Computed values

* CePdSb (cerium palladium antimonide) (P63/mmc), (11-20) surface, 6.8 Å film: DFT-PBEsol density of states within about 0.2 eV of the Fermi level 2.943 states/eV per atom, spin polarisation near the Fermi level 89.85 %, largest spin moment on one atom 0.970 μB
* Pd-Cu-Ga compound PdCuGa, (100)-oriented slab, about 8 Å thick, with Li for the outermost Cu: DFT-r2SCAN (remark: doubtful) density of states within about 0.2 eV of the Fermi level 0.469 states/eV per atom
* HfRhSi (hafnium rhodium silicide) (Pnma), (001) surface, 11.1 Å film: DFT-HSE06 density of states within about 0.2 eV of the Fermi level 0.593 states/eV per atom
* SrRuSb2 (strontium ruthenium antimonide) (P4/nmm): DFT-PBEsol (remark: doubtful) density of states within about 0.2 eV of the Fermi level 0.416 states/eV per atom